First-principles data

* pristine W(110), reaction TaCl5 → TaCl4* + Cl* at a full inhibitor layer of aniline (bound by aniline → C6H6N* + ½ H2; 2.7 per nm²), 1.48 nm² cell, gas at 10 Pa: transition-state theory on r²SCAN+rVV10 (remark: not checked against measurements; an unconfirmed saddle; with estimated vibrations) log10 of the prefactor of the reaction from the adsorbed state in s⁻¹ (400 °C) 13.2, log10 of the rate constant of the reaction from the adsorbed state in s⁻¹ (400 °C) 12.1
* bare Cu(111), reaction Ru(PhEt)(Et-chd) → Ru(PhEt)* + Et-chd* (Ru(PhEt)(Et-chd) = (1-ethyl-1,4-cyclohexadiene)(ethylbenzene)ruthenium) at a full inhibitor layer of pyridine (bound by pyridine → C5H4N* + ½ H2; 4.7 per nm²), less one molecule per cell,, 1.48 nm² cell, gas at 10 Pa: transition-state theory on r²SCAN+rVV10 (remark: not checked against measurements; a higher saddle may lie on the way; a spectator ligand has slipped on or left its metal; from a constrained structure, not a true saddle; the inhibitors move aside, over an unknown barrier; with estimated vibrations) log10 of the prefactor of the reaction from the adsorbed state in s⁻¹ (250 °C) 15.9, log10 of the rate constant of the reaction from the adsorbed state in s⁻¹ (250 °C) -15.0
* amorphous HfO2 surface bearing 6.7 OH groups per nm², reaction O-H* + HfCp(OMe)3 → O-Hf(C5H5)(OMe)2* + MeOH (HfCp(OMe)3 = (cyclopentadienyl)trimethoxohafnium) at a full inhibitor layer of butanethiol (bound by BuSH + OH* → C4H9S* + H2O; 3.3 per nm²), 1.19 nm² cell, gas at 10 Pa: transition-state theory on r²SCAN+rVV10 (remark: not checked against measurements; a surface atom is drawn up, over an unknown barrier; an unconfirmed saddle; one patch of a glass that a learned potential made; with estimated vibrations) log10 of the prefactor of the reaction from the adsorbed state in s⁻¹ (250 °C) 7.3, log10 of the rate constant of the reaction from the adsorbed state in s⁻¹ (250 °C) -1.7
* bare TiN(100), reaction RuCpEt(CO)2 → Ru(C5H5)Et(CO)* + CO* (RuCpEt(CO)2 = dicarbonyl(cyclopentadienyl)(ethyl)ruthenium) at a full inhibitor layer of acetic acid (bound by AcOH → C2H3O2* + ½ H2; 5.6 per nm²), 1.78 nm² cell, gas at 10 Pa: transition-state theory on r²SCAN+rVV10 (remark: not checked against measurements; an unconfirmed saddle; with estimated vibrations) log10 of the prefactor of the reaction from the adsorbed state in s⁻¹ (250 °C) 12.0, log10 of the rate constant of the reaction from the adsorbed state in s⁻¹ (250 °C) -9.9
* model of the native oxide film on cobalt, wurtzite CoO(0001) with bridging OH at a surface density of 5.7 nm⁻², reaction O-[C6H11]* + HfCl4 → O-HfCl3* + [C6H11]Cl at a full inhibitor layer of 3-hexyne (bound by hexyne + H* → C6H11*; 2.8 per nm²), 1.40 nm² cell, gas at 10 Pa: transition-state theory on r²SCAN+rVV10 (remark: not checked against measurements; from a constrained structure, not a true saddle; with estimated vibrations) log10 of the prefactor of the reaction from the adsorbed state in s⁻¹ (250 °C) 11.7, log10 of the rate constant of the reaction from the adsorbed state in s⁻¹ (250 °C) -14.9
* amorphous Al2O3 with 7.2 F per nm², reaction HfCl4 → HfCl3* + Cl* at a full inhibitor layer of (dimethylamino)trimethylsilane (bound by SiMe3(NMe2) → SiMe3(NMe2)*; 0.9 per nm²), 1.11 nm² cell, gas at 10 Pa: transition-state theory on r²SCAN+rVV10 (remark: not checked against measurements; from a constrained structure, not a true saddle; one patch of a glass that a learned potential made; the slab has a lower form; with estimated vibrations) log10 of the prefactor of the reaction from the adsorbed state in s⁻¹ (250 °C) 13.1, log10 of the rate constant of the reaction from the adsorbed state in s⁻¹ (250 °C) 6.4
* pristine Ru(0001), reaction HfI4 → HfI3* + I* at a full inhibitor layer of ethanol (bound by EtOH → C2H5O* + ½ H2; 5.7 per nm²), 1.57 nm² cell, gas at 10 Pa: transition-state theory on r²SCAN+rVV10 (remark: not checked against measurements; an inhibitor lifts off the surface, over an unknown barrier; from a constrained structure, not a true saddle; includes a rearrangement of the surface; other bonds change too; the inhibitors move aside, over an unknown barrier; the top may be a constrained point on the way into the layer; with estimated vibrations) log10 of the prefactor of the reaction from the adsorbed state in s⁻¹ (250 °C) 12.7
* amorphous SiO2 surface bearing 4.1 OH groups per nm², reaction O-[C10H23Si]* + MoO2Cl2 → O-MoOCl2(O[C10H23Si])* at a full inhibitor layer of (dimethylamino)dimethyl(octyl)silane (bound by SiMe2(nOct)(NMe2) + H* → SiC10H23* + C2H7N; 2.8 per nm²), less one molecule per cell,, 1.45 nm² cell, gas at 10 Pa: transition-state theory on r²SCAN+rVV10 (remark: not checked against measurements; one patch of a glass that a learned potential made; the reference layer relaxed to a lower form; the slab has a lower form; with estimated vibrations) log10 of the prefactor of the reaction from the adsorbed state in s⁻¹ (400 °C) 13.2, log10 of the rate constant of the reaction from the adsorbed state in s⁻¹ (400 °C) 0.0
* pristine Co(0001), reaction HfCp2Me2 → Hf(C5H5)2Me* + Me* (HfCp2Me2 = bis(cyclopentadienyl)dimethylhafnium), 0.84 nm² cell, gas at 10 Pa: transition-state theory on r²SCAN+rVV10 (remark: this method missed its lab check on sticking probabilities; an approximate top, which may be no true saddle; crowded by its periodic images; with estimated vibrations) log10 of the prefactor of the reaction from the adsorbed state in s⁻¹ (250 °C) 12.3, log10 of the rate constant of the reaction from the adsorbed state in s⁻¹ (250 °C) 11.4
* pristine Mo(110), reaction MoO2Cl2 → MoO2Cl2* (between the inhibitors) at a full inhibitor layer of 1-octanethiol (bound by OctSH → C8H17S* + ½ H2; 5.9 per nm²), 1.54 nm² cell, gas at 10 Pa: transition-state theory on r²SCAN+rVV10 (remark: not checked against measurements; from a constrained structure, not a true saddle; the inhibitors move aside, over an unknown barrier; the top may be a constrained point on the way into the layer; with estimated vibrations) log10 of the prefactor of the reaction from the adsorbed state in s⁻¹ (400 °C) 12.2